Task: estimate the r2SCAN+rVV10 result for Mn5AlTe8 (P3m1).
Answer: volume 27 Å³ per atom